Simulation summary

Calculations on Bi substituting for Ge in thortveitite-type Sc2Ge2O7 (space group C2/m) (1 in 6) with DFT (LDA) yield a net magnetic moment of the simulation cell (spin only) of 1 μB and a largest local spin magnetic moment μ_spin of 0.236 μB. Calculations on intermetallic In5Al (space group Cmmm) with hybrid DFT (HSE06) (remark: doubtful) yield an average DOS within approximately ±0.2 eV of the Fermi level of 0.324 states/eV per atom. With PET-OMat-S (machine-learned potential), we obtain for the (010) surface plane of strontium aluminum silicide Sr3Al2Si2 (space group Immm) (11.9 Å film) a surface energy γ of 0.68 J m-2. With DFT (LDA), we obtain for a film with its surfaces parallel to the (001) planes of scandium nitride Sc2N (about 7 Å thick) an E_vac − EF of 3.07 eV.